Computed values

With GGA-PBEsol, we obtain for CaAl2La (Fm-3m) a density of states within about 0.2 eV of the Fermi energy of 0.735 states/eV per atom, a mean carrier speed at the Fermi energy of 4.592 10⁵ m/s, a VRH shear modulus G of 32.15 GPa, an E_VRH of 78.76 GPa, an elastic stiffness coefficient c11 of 67.10 GPa and an elastic stiffness coefficient c12 of 37.99 GPa.